rev-vdW-DF2 run on reaction Ru(EtCp)(dmpd)(g) + 9 CH3OH(g) → Ru(s) + 9 CO(g) + 14 CH4(g), dmpd: 2,4-dimethylpentadienyl (remark: this method missed its lab check, putting depositions too far uphill) finished: reaction energy from total electronic energies = 0.07 eV, free energy change of the reaction at 200 °C, 1 bar of each gas = -10.02 eV, free energy change of the reaction at 300 °C, 1 bar of each gas = -11.82 eV, free energy change of the reaction at 400 °C, 1 bar of each gas = -13.61 eV
HSE06 ΔSCF on r²SCAN+rVV10 geometries run on bare rutile TiO2(110), surface Ti atom (bonded to 5 O, and to O of the adsorbate; 1.0 Å below the adsorbate-free surface's top heavy atom) beside the adsorbed product of the step MeOH → OMe* + H* (MeOH dissociates at a bond to H), coverage 0.87 per nm² (remark: the product may have lower forms; less sure, as electrons probably drifted into a level that the hole pulls down; less sure for a transition metal in a compound) finished: Ti 2p3/2 binding energy shift relative to the substrate peak = 0.02 eV
HSE06 on r²SCAN+rVV10 geometries run on layered hexagonal AlN co-doped with 8.33 cat% Zn and 8.33 cat% Ge, held flat, fully relaxed Al₄₀Zn₄Ge₄N₄₈ supercell, one special quasi-random structure (remark: not checked against measurements) finished: VBM relative to wurtzite, aligned at the anions = 0.61 eV, LUMO level relative to the wurtzite phase's LUMO, aligned at the anions = 0.13 eV
PBE0-D3(BJ)//ωB97X-D3(BJ) run on vapor-phase ligand metathesis of RuHF₄ with SiH₄ giving RuH₂F₃ and SiH₃F (remark: not checked against measurements; a species has a lower, rearranged form; a species is a high-lying doublet, not what would really form) finished: 298 K reaction enthalpy = -17.2 kJ/mol
HISS run on diamond cubic Si [Fd-3m], As on Si's site next to Te on Si's site, net spin 1 μB at charge +2 and 0 μB at charge +1 (remark: it has rearranged away from the named sites; the pair isn't bound at some charges) finished: ΔQ (+2/+1) = 5.76 amu^½ Å, max. atomic displacement, +2/+1 = 0.61 Å
r²SCAN ΔSCF on r²SCAN+rVV10 geometries run on (101) surface of α-cristobalite SiO₂ bearing 2.4 trimethylsiloxy and 2.4 OH groups per square nanometer, C atom (in a molecule with no bond to the surface; bonded to 3 H and C; one of 6 alike) of intact adsorbed W(NtBu)2(NMe2)2, surface concentration Γ = 0.61 nm⁻² (remark: its lab check passed, but had no case like this; one of several forms of this termination) finished: BE(C 1s) relative to E_vac of the surface prior to adsorption (single-line experimental calibration) = 289.23 eV
optB88-vdW//rev-vdW-DF2 run on reaction Mo(C6H6)* → Mo* + C6H6* on Mo/Si-terminated tetragonal MoSi2(110) (remark: the same calculation in rev-vdW-DF2 missed its lab check) finished: forward activation barrier from the adsorbed reactant = 1.82 eV
DFT-PBEsol run on NiSi [Pnma], randomly placed In atoms on Si sites, 3.1 per 100 lattice sites, or 6% of the Si sites finished: typical spacing from one indium atom to the closest other indium atom = 4.57 Å, typical shortest In–Si distance for each In atom = 2.80 Å, typical shortest In–Ni distance for each In atom = 2.47 Å, typical spacing from one silicon atom to the closest other silicon atom = 2.65 Å, typical shortest Si–Ni distance for each Si atom = 2.27 Å, typical spacing from one nickel atom to the closest other nickel atom = 2.62 Å
PBE0-D3(BJ)//ωB97X-D3(BJ) run on the gas-phase dissociative electron attachment e⁻ + LaCl2(NEt2) → LaCl2 + NEt2⁻ (remark: not checked against measurements) finished: thermodynamic threshold (T = 0 K) = 3.02 eV
HSE06 on r²SCAN geometries run on gallium monoarsenide (GaAs) [F4̄3m], Be substituting for Ga at the Ga-core Lomer edge dislocation, Burgers vector 1/2⟨110⟩, line along ⟨110⟩, glide plane (001), core structure: 5/7 ring, one defect per 16.0 Å of line (remark: not checked against measurements; the crystal between the cell's cores is strongly sheared) finished: lowest-formation-energy charge state in the dislocation core, EF − EV = 47% of Eg = -1 e, stable q (bulk site, EF 47% of the way from VBM to CBM) = -1 e
hybrid DFT (HSE06) run on wurtzite gallium mononitride [P6₃mc], S_N-Hᵢ associate, lowest-energy configuration for each charge state (remark: not checked against measurements) finished: lowest principal value of the force dipole tensor at defect charge q = 0 (positive when it dilates the crystal) = 19.1 eV, intermediate principal elastic dipole component, charge 0 (sign convention: positive = expansive) = 19.5 eV, highest principal component of the elastic dipole tensor, P_max (charge state 0, positive for expansion of the host) = 21.8 eV
DD-r²SCAN run on wurtzite ZnO [P63mc], Ru on Zn's site, net spin 5 μB at charge +1 and 4 μB at charge 0 (remark: such values missed their lab check) finished: luminescence band width at 0 K for capture of a hole by the defect with charge 0 = 0.49 eV
r²SCAN+rVV10//rev-vdW-DF2 run on reaction Hf(N(CH3)2)2(NH2)(Cp)* → Hf(N(CH3)2)(NH2)(Cp)* + N(CH3)2* on Hf/N-terminated HfN(100) (remark: this method puts whole depositions too far uphill) finished: reaction energy with each species adsorbed separately = -0.13 eV
r²SCAN ΔSCF on r²SCAN+rVV10 geometries run on Ir(111)-(2×2)-O (θ = 1/4, fcc sites), surface Ir atom (bonded to 9 Ir, and to Cl of the adsorbate; 1.2 Å below the adsorbate-free surface's top heavy atom; one of 2 alike) beside intact adsorbed InCl3, surface concentration Γ = 0.98 nm⁻² (remark: its lab check passed, but had no case like this; partly dissociated, with a bond stretched by over 18%) finished: Ir 4f7/2 binding energy (referenced to the Fermi level, calibrated to one measured line) = 60.48 eV, Ir 4f7/2 binding energy shift relative to the substrate peak = -0.33 eV, initial-state contribution to the substrate-referenced iridium 4f7/2 binding-energy shift = -0.40 eV, relaxation contribution to the Ir 4f7/2 chemical shift with respect to the substrate peak = 0.07 eV
rev-vdW-DF2//r²SCAN+rVV10 run on hydroxylated In₂O₃(111) surface of the bixbyite phase, with 3.4 bridging OH per nm², reaction O-H* + SiCl4 → O-SiCl3* + HCl (first ligand exchange), slab area 1.78 nm² per cell (remark: not checked against measurements; includes a rearrangement of the surface) finished: reactant adsorption energy (negative if bound) = -1.23 eV
DFT-PBEsol run on wurtzite aluminium nitride, Au_Al, neutral defect with 2 unpaired electrons (remark: its small supercell probably lowers the symmetry; rough, as its electronic state depends on the k-points; sensitive to a small gap between the defect's levels) finished: force constant k of the Au–N stretch (2 nearest N atoms) = 6.7 eV/Å², spring constant for stretching between gold and the 3rd closest nitrogen atom = 5.4 eV/Å², Au–N stretching force constant for the 4th nearest N atom = 4.9 eV/Å²
DFT (r2SCAN) run on disilicon dinitride oxide (Si₂N₂O) [Cmc2₁], sinoite structure (lattice parameters c < b < a), tension along [100] under uniaxial stress (remark: not checked against measurements; approximate; only a few wavevectors were tested) finished: critical true stress σc (phonon instability occurs first) = 69.3 GPa, tensile engineering strain at first instability = 27.6 %
LAK on r²SCAN geometries run on Ge-doped BP (F-43m, 6.7×10²⁰ cm⁻³, 1.56% of B sites substituted), periodic dopants in the neutral charge state, lattice vectors of the r2SCAN-relaxed undoped host, spin-orbit effects omitted (remark: the same calculation in HSE06 missed its lab check) finished: EF − EV = 1.881 eV, electron Drude effective mass = 0.376 m_0, intraband plasma frequency = 1.57 eV
RPBE//r²SCAN+rVV10 run on bare TaN(100) in the cubic structure following hydrogen adsorption, 15.6 × 10¹⁴ cm⁻² H added, reaction 1/2 H2(g) → H(surface), 0.77 nm^2 surface supercell (remark: not checked against measurements; a rebuilt layer, which a real surface needn't reach; r2SCAN+rVV10's magnetism here may be an artefact; the slab may be too thin; the starting surface has a lower form) finished: average ΔE of reaction over the coverage range from zero to the present coverage = -0.30 eV, mean energy of reaction for raising the coverage from 10.4 per nm² to this value = -0.43 eV
hybrid DFT (HSE06) run on substitutional In on the Al site near the amorphous Al₂O₃/bixbyite In₂O₃(001) interface, 6-coordinated site (all O) in amorphous Al₂O₃, 5.7 Å away from interface 1 (remark: one site in one model; shallow levels aren't counted) finished: charge state stable throughout the bixbyite In₂O₃ bandgap = 0.00 e
hybrid DFT (HSE06) run on a Ga vacancy with added H near the interface of amorphous HfO2 on amorphous InGaZnO4, 1.0 Å into the amorphous InGaZnO4 from interface 1 (remark: one site in one model) finished: spin-only total magnetic moment of the supercell, charge state -1 = 1 μ_B, shortest bond length of the H atom, to O, charge state -1 = 0.990 Å, net atomic charge on the H atom from IAO population analysis, charge state -1 = 0.37 e, largest Hirshfeld atomic magnetic moment, on O, in charge state -1 = 0.80 μ_B
LAK on r²SCAN geometries run on amorphous multicomponent oxide with In, Ga and Zn cations in a mole ratio of 2:1:3, Zn atom (bonded to 4 O; 3.32 Å from the defect) at an O vacancy (charge +2; the missing O was bonded to 3 In and 1 Zn; nearest metals In at 2.3 Å, In at 2.3 Å, In at 2.4 Å, Zn at 2.8 Å and Zn at 3.3 Å) (remark: such values missed their lab check; a learned potential made the glass) finished: QCC C_Q for Zn-67 = 29.4 MHz
r²SCAN ΔSCF on r²SCAN+rVV10 geometries run on bare (1̄11) surface of monoclinic ZrO₂, N atom (bonded to N) of intact adsorbed N2O, surface concentration Γ = 0.75 nm⁻² (remark: its lab check passed, but had no case like this; less sure, as electrons probably drifted into a level that the hole pulls down) finished: BE(N 1s) relative to E_vac of the surface prior to adsorption (single-line experimental calibration) = 407.30 eV
r²SCAN+rVV10 run on clean 2×1-reconstructed Si₀.₅Ge₀.₅(001) surface, gain peak (mostly the scissor of BH2 bonded to Si) in the infrared difference spectrum (after less before, reacting groups only, field normal to the surface, 20 cm-1 line width) of the step BH3(g) → BH2* + H* (at the two atoms of one dimer (bare Si and bare Si)), supercell cross-section 2.5 nm² (remark: not checked against measurements; the product may have lower forms) finished: per-cell gain in infrared absorption intensity, given as that of one equally tall line = 12 km/mol